Simulation summary

| Compound | Space group | Theory | Compression modulus [GPa] |
|---|---|---|---|
| Sr<sub>3</sub>Ca<sub>2</sub>Al<sub>9</sub> | R-3m, #166 | r2SCAN meta-GGA | 49 |
| LaYPt2 | Amm2 | r2SCAN meta-GGA | 99 |
| K2NiF4-type SrLaCoO<sub>4</sub> | I4mm, #107 | r2SCAN+U | 162 |
| Mn4Co11Ga5 | R-3m | r2SCAN meta-GGA | 183 |
| Ba2Bi2O2Se3 | C2/m | r2SCAN+rVV10 | 44 |
| Zn<sub>4</sub>O(AsO<sub>4</sub>)<sub>2</sub> | P2<sub>1</sub>/c, #14 | r2SCAN meta-GGA | 107 |
| Ti<sub>4</sub>AlC<sub>2</sub> | Cmcm, #63 | r2SCAN meta-GGA | 169 |
| Ag2AuSn | I-4m2 | r2SCAN meta-GGA | 94 |
| LaMoBO<sub>6</sub> | P2<sub>1</sub>, #4 | r2SCAN meta-GGA | 101 |
| MnPd<sub>3</sub>Cu<sub>2</sub> | P-3m1, #164 | r2SCAN meta-GGA | 162 |
| LiGaW<sub>2</sub>O<sub>8</sub> | P2/c, #13 | r2SCAN meta-GGA | 111 |
| V<sub>2</sub>Pd<sub>3</sub>Pt<sub>4</sub> | C2/m, #12 | r2SCAN meta-GGA | 220 |
| TiMoFe<sub>4</sub> | F-43m, #216 | r2SCAN meta-GGA | 163 |
| La2Pd9Au | P4/mmm | r2SCAN meta-GGA | 130 |
| BaCaPd8B2 | P6/mmm | r2SCAN meta-GGA | 123 |
| MgCr2F12 | P-1 | r2SCAN+U+rVV10 | 26 |
| LaYP2 | R-3m | r2SCAN+rVV10 | 84 |
| Y<sub>2</sub>TiAl<sub>3</sub> | R-3m, #166 | r2SCAN meta-GGA | 82 |
| HfZr4Zn3 | P4/mmm | r2SCAN meta-GGA | 110 |
| CsCuAs | C2/m | r2SCAN+rVV10 | 25 |
| Sr<sub>3</sub>Cu<sub>2</sub>FeO<sub>9</sub> | P-3m1, #164 | r2SCAN meta-GGA | 148 |
| Cu<sub>3</sub>F<sub>8</sub> | P2<sub>1</sub>/c, #14 | r2SCAN meta-GGA | 43 |
| Si5O(PO4)6 | R-3 | r2SCAN meta-GGA | 88 |
| GdZrSb | I4/mmm, #139 | r2SCAN+rVV10 | 85 |